Computed values

SrHCl [P4/nmm] by r²SCAN => root-mean-square displacement of strontium along the c axis at 298 K 0.105 Å, r.m.s. amplitude of thermal vibration of Sr transverse to the c-axis at T = 298 K 0.092 Å, root-mean-square displacement of hydrogen along the c axis at 298 K 0.156 Å, r.m.s. amplitude of thermal vibration of H transverse to the c-axis at T = 298 K 0.155 Å, root-mean-square displacement of chlorine along the c axis at 298 K 0.114 Å, r.m.s. amplitude of thermal vibration of Cl transverse to the c-axis at T = 298 K 0.112 Å
Li8SiO6 [P63cm] by r²SCAN => root-mean-square displacement of lithium along the c axis at 298 K 0.099 Å, r.m.s. amplitude of thermal vibration of Li transverse to the c-axis at T = 298 K 0.101 Å, root-mean-square displacement of silicon along the c axis at 298 K 0.061 Å, r.m.s. amplitude of thermal vibration of Si transverse to the c-axis at T = 298 K 0.064 Å, root-mean-square displacement of oxygen along the c axis at 298 K 0.078 Å, r.m.s. amplitude of thermal vibration of O transverse to the c-axis at T = 298 K 0.079 Å
monoclinic CuLaSe₂ [P2₁/c] by r2SCAN+rVV10 => root-mean-square displacement of lanthanum atoms along a at 298 K 0.100 Å, rms displacement of La along the b axis at 298 K 0.138 Å, root-mean-square displacement of lanthanum along the c axis at 298 K 0.085 Å, root-mean-square displacement of copper atoms along a at 298 K 0.119 Å, rms displacement of Cu along the b axis at 298 K 0.174 Å, root-mean-square displacement of copper along the c axis at 298 K 0.117 Å
trigonal CaBa₂Te₃ [P3̄m1] by r2SCAN+rVV10 => root-mean-square displacement of barium along the c axis at 298 K 0.111 Å, r.m.s. amplitude of thermal vibration of Ba transverse to the c-axis at T = 298 K 0.107 Å, root-mean-square displacement of calcium along the c axis at 298 K 0.112 Å, r.m.s. amplitude of thermal vibration of Ca transverse to the c-axis at T = 298 K 0.117 Å, root-mean-square displacement of tellurium along the c axis at 298 K 0.108 Å, r.m.s. amplitude of thermal vibration of Te transverse to the c-axis at T = 298 K 0.108 Å
orthorhombic V₂Sr₃H₂O₅ [Immm] by r²SCAN => root-mean-square displacement of strontium atoms along a at 298 K 0.074 Å, rms displacement of Sr along the b axis at 298 K 0.078 Å, root-mean-square displacement of strontium along the c axis at 298 K 0.069 Å, root-mean-square displacement of vanadium atoms along a at 298 K 0.061 Å, rms displacement of V along the b axis at 298 K 0.054 Å, root-mean-square displacement of vanadium along the c axis at 298 K 0.059 Å
orthorhombic VCaLiO₄ [Cmcm] by r²SCAN => root-mean-square displacement of vanadium atoms along a at 298 K 0.072 Å, rms displacement of V along the b axis at 298 K 0.074 Å, root-mean-square displacement of vanadium along the c axis at 298 K 0.083 Å, root-mean-square displacement of oxygen atoms along a at 298 K 0.102 Å, rms displacement of O along the b axis at 298 K 0.099 Å, root-mean-square displacement of oxygen along the c axis at 298 K 0.099 Å
β-tantalum oxynitride [P2₁/c] by r²SCAN => root-mean-square displacement of tantalum atoms along a at 298 K 0.046 Å, rms displacement of Ta along the b axis at 298 K 0.045 Å, root-mean-square displacement of tantalum along the c axis at 298 K 0.046 Å, root-mean-square displacement of oxygen atoms along a at 298 K 0.061 Å, rms displacement of O along the b axis at 298 K 0.071 Å, root-mean-square displacement of oxygen along the c axis at 298 K 0.070 Å
Na2Co(HPO3)2 [P212121] by r2SCAN+U => root-mean-square displacement of hydrogen atoms along a at 298 K 0.180 Å, rms displacement of H along the b axis at 298 K 0.161 Å, root-mean-square displacement of hydrogen along the c axis at 298 K 0.139 Å, root-mean-square displacement of phosphorus atoms along a at 298 K 0.082 Å, rms displacement of P along the b axis at 298 K 0.087 Å, root-mean-square displacement of phosphorus along the c axis at 298 K 0.085 Å
orthorhombic EuRbI₃ [Cmcm] by r2SCAN+rVV10 => root-mean-square displacement of iodine atoms along a at 298 K 0.169 Å, rms displacement of I along the b axis at 298 K 0.179 Å, root-mean-square displacement of iodine along the c axis at 298 K 0.180 Å
tetragonal NiSr₂SbO₆ [I4/m] by r2SCAN+U => root-mean-square displacement of oxygen along the c axis at 298 K 0.095 Å, r.m.s. amplitude of thermal vibration of O transverse to the c-axis at T = 298 K 0.085 Å
monoclinic Tb(SO₄)F·H₂O [P2₁/c] by r²SCAN => root-mean-square displacement of terbium atoms along a at 298 K 0.083 Å, rms displacement of Tb along the b axis at 298 K 0.072 Å, root-mean-square displacement of terbium along the c axis at 298 K 0.076 Å, root-mean-square displacement of hydrogen atoms along a at 298 K 0.189 Å, rms displacement of H along the b axis at 298 K 0.153 Å, root-mean-square displacement of hydrogen along the c axis at 298 K 0.209 Å
orthorhombic BiCa₃Te [Cmce] by r2SCAN+rVV10 => root-mean-square displacement of tellurium atoms along a at 298 K 0.131 Å, rms displacement of Te along the b axis at 298 K 0.090 Å, root-mean-square displacement of tellurium along the c axis at 298 K 0.095 Å